First-principles data

LaPt₂Cd₂ (space group No. 139), on the lattice of LaPt2Sn2
functional: r2SCAN
average nearest-neighbor distance ⟨dNN⟩: 2.794 Å
average Cd-site bond length (4 nearest neighbors): 2.709 Å

W₅Cu (space group No. 65), on the lattice of W5Ag
functional: r2SCAN
average nearest-neighbor distance ⟨dNN⟩: 2.733 Å
average Cu-site bond length (14 nearest neighbors): 2.945 Å

GaAl₃N₄ (space group No. 166), -3% biaxial strain in the (0001) plane, other dimensions held
functional: r2SCAN
average nearest-neighbor distance ⟨dNN⟩: 1.992 Å
shortest bond length from N to its first coordination sphere: 1.980 Å
maximum distance from N to its first-shell neighbors: 2.046 Å

Mo₄RuAlN₂ (space group No. 187), on the lattice of Ti4RuAlN2
functional: r2SCAN
average nearest-neighbor distance ⟨dNN⟩: 2.258 Å
average Mo-site bond length (3 nearest neighbors): 2.117 Å

V₄Cr (space group No. 166), +1.5% shear strain between [11-20] and [0001]
functional: r2SCAN
average nearest-neighbor distance ⟨dNN⟩: 2.504 Å
shortest bond length from V to its first coordination sphere: 2.489 Å
maximum distance from V to its first-shell neighbors: 2.949 Å

beta-BeO, +2.4% biaxial strain in the (001) plane, other dimensions held
functional: r2SCAN
average nearest-neighbor distance ⟨dNN⟩: 1.632 Å
shortest bond length from O to its first coordination sphere: 1.632 Å
maximum distance from O to its first-shell neighbors: 1.706 Å

Mg₂BeZnS₄ (space group No. 160), on the lattice of Mg2BeCdS4
functional: PBEsol
average nearest-neighbor distance ⟨dNN⟩: 2.325 Å
average Zn-site bond length (4 nearest neighbors): 2.371 Å

Mg₃Cd₂Se₅ (space group No. 119), on the lattice of Mg3Hg2Se5
functional: HSE06
average nearest-neighbor distance ⟨dNN⟩: 2.609 Å
average Cd-site bond length (4 nearest neighbors): 2.658 Å

Sr3PbO4 (space group Amm2), +4.5% biaxial strain in the (100) plane, other dimensions held
functional: r2SCAN
average nearest-neighbor distance ⟨dNN⟩: 2.466 Å
shortest bond length from Pb to its first coordination sphere: 2.275 Å
maximum distance from Pb to its first-shell neighbors: 3.164 Å

rock-salt HfN (space group No. 225), +1.8% shear strain between [001] and [110]
functional: r2SCAN
average nearest-neighbor distance ⟨dNN⟩: 2.263 Å
shortest bond length from Hf to its first coordination sphere: 2.263 Å
maximum distance from Hf to its first-shell neighbors: 2.263 Å

In₂N (space group No. 186), on the lattice of Sc2N
functional: r2SCAN
average nearest-neighbor distance ⟨dNN⟩: 2.321 Å
average In-site bond length (3 nearest neighbors): 2.330 Å

PdCu (space group No. 166), on the lattice of PdAg
functional: r2SCAN
average nearest-neighbor distance ⟨dNN⟩: 2.824 Å
average Cu-site bond length (12 nearest neighbors): 2.825 Å

RhCu₂In (space group No. 119), on the lattice of RhZn2In
functional: r2SCAN
average nearest-neighbor distance ⟨dNN⟩: 2.729 Å
average Cu-site bond length (12 nearest neighbors): 2.790 Å

CaLaIr (space group No. 156), on the lattice of SrLaIr
functional: r2SCAN
average nearest-neighbor distance ⟨dNN⟩: 2.851 Å
average Ca-site bond length (3 nearest neighbors): 2.930 Å

AuNiTe₂ (space group No. 166), on the lattice of AgNiTe2
functional: r2SCAN
average nearest-neighbor distance ⟨dNN⟩: 2.719 Å
average Au-site bond length (6 nearest neighbors): 2.976 Å

Zr₂Sn (space group No. 139), on the lattice of Ta2Sn
functional: r2SCAN
average nearest-neighbor distance ⟨dNN⟩: 2.906 Å
average Zr-site bond length (14 nearest neighbors): 3.123 Å